At the r2SCAN level, RbNa4Ag3F12 (Im-3) shows an energy of formation of -2.17 eV/atom.
According to r²SCAN+rVV10, CuPt-ordered InGaSb<sub>2</sub> (R3m) has an electrons per atom (filled shells, In 5s) of 1.1, a band centre from the Fermi level (filled shells, In 5s) of -6.15 eV, an electrons per atom (filled shells, In 5p) of 1.9, an electrons per atom (filled shells, Ga 4s) of 1.2, a band centre from the Fermi level (filled shells, Ga 4s) of -6.96 eV and an electrons per atom (filled shells, Ga 4p) of 2.0.
According to r²SCAN+U, rhombohedral Ni<sub>2</sub>ScAsO<sub>6</sub> (R3) has a gap slope with pressure of 12.1 meV/GPa, a computed gap slope with log volume of -2.45 eV, a computed least direct gap slope with log volume of -2.62 eV, a log moment slope with log volume of 0.07 and a hydrostatic bulk modulus of 204 GPa.
At the r2SCAN level, argyrodite Ag<sub>8</sub>SiSe<sub>6</sub> (Pmn2<sub>1</sub>) shows an electron mass (along b) of 0.11 m_e, an electron mass (along c) of 0.11 m_e and an electron mass (along a) of 0.12 m_e.